Calculations on a Cu dopant on a Rh site (14-fold site) in Sc2FeRh5B2 (P4/mbm, no. 127) (1 in every 20 substituted) with r²SCAN (remark: doubtful: it includes the strain energy of another functional's geometry) yield a substitution energy of 1.57 eV.

Calculations on the (010) surface plane of CaPtAl (Pbcm, no. 57) (slab thickness = 7.5 Å) with rev-vdW-DF2 (remark: doubtful: it includes the strain energy of another functional's geometry) yield a γ_surf of 1.43 J/m2.

With GGA-PBEsol, we obtain for a neutral P vacancy in a sheet of germanium phosphide (supercell size: 48 atoms, chemical potential limit: P-rich) (remark: doubtful: a missing or small moment may come from starting with too little spin, or none) an E_form of 1.96 eV.

Calculations on a neutral Ge vacancy (site 3 of 5) in SnGe5 (P-3m1, no. 164) (supercell size: 36 atoms, chemical potential limit: Sn-rich) with LDA (remark: doubtful: it includes the strain energy of another functional's geometry) yield an E_form of 2.60 eV.

Calculations on the (010) surface plane of titanium orthosilicate (P21/c, no. 14) (slab thickness = 8.8 Å) with LDA yield a calculated E_g (direct) of 2.117 eV.

With rVV10, we obtain for a freestanding sheet of AlPSe3 (R3, no. 146) (4 monolayers) (remark: doubtful) an ionisation energy of 4.43 eV.

With GGA-PBEsol, we obtain for the (110) surface plane of Fe3CoPt4 (P4/mmm, no. 123) (slab thickness = 9.5 Å) a work function Φ of 5.04 eV.

With rVV10, we obtain for UNi4Pt (R3m, no. 160) a formation energy of -0.36 eV/atom.

With GGA-PBEsol, we obtain for a neutral Pu vacancy in PuRh3 (Pm-3m) (32-atom cell) a largest atomic spin magnetic moment of 3.925 Bohr magnetons.

With GGA-PBEsol, we obtain for AcLaTl2Te3Se (Pm, no. 6) a bulk elastic modulus of 30 GPa.

With r²SCAN, we obtain for neutral Cu on the Al site (14-fold site) in YbCu4Al8 (Immm, no. 71) (pure-element reservoirs, 26-atom supercell) an E_form of -0.11 eV.

With HSE, we obtain for the (110) surface plane of Sr4Mg5La (P4/mmm, no. 123) (slab thickness = 8.6 Å) an electronic DOS in a window of about ±0.2 eV centered on the Fermi energy of 0.883 states/eV per atom.

With MS-B86bl, we obtain for RaAg2SiS4 (I222, no. 23) a calculated electronic band gap of 1.50 eV.

With SevenNet-0 (machine-learned potential), we obtain for Hf4FeZn (P4/mmm, no. 123) a V/N of 18.8 Å3/atom.

Calculations on ZrIr2 (Fd-3m, no. 227) with GGA-PBEsol yield a calculated electronic band gap of 0.00 eV. Measurements on ZrIr2 (Fd-3m) find a band gap of 0 eV (Laves, a metal, no gap).

Calculations on a Nb dopant on a W site (site 1 of 3) in Ta3W3Mo (Cm, no. 8) (1 in every 12 substituted) with SG4 (remark: doubtful: it includes the strain energy of another functional's geometry) yield a substitution energy of 0.01 eV.